rev-vdW-DF2 predicts that RuCl adsorbed on Al-terminated RuAl(100) (remark: this method missed its lab check) has a formation energy with Ru(s), HCl(g) and H2(g) as reference states of -0.46 eV.
r2SCAN+rVV10//rev-vdW-DF2 predicts that Rh(CH2CHCCH2)Cp adsorbed on Rh(211) (remark: the same calculation in rev-vdW-DF2 missed its lab check; the slab's lower magnetic state isn't used) has a formation energy with Rh(s), CH4(g) and H2(g) as reference states of 7.57 eV.
DD-PBE0 gives N on O's site in amorphous In-Ga-Zn oxide (In:Ga:Zn = 1:1:2) (at an O site originally bonded to Ga at 1.80 Å, Ga at 1.88 Å, Zn at 1.96 Å, Fermi level at the conduction band minimum, against ½N2 and ½O2) (remark: a learned potential made the glass; not checked against measurements, and a related check on crystals missed; one site in one model) a defect formation energy, q = +1 of 6.31 eV and a defect formation energy, q = -1 of 3.05 eV.
rev-vdW-DF2 predicts that CHCH2CH2C adsorbed on Ir(211) (remark: this method missed its lab check) has a formation energy (reference species: CH4(g), H2(g)) of 2.26 eV.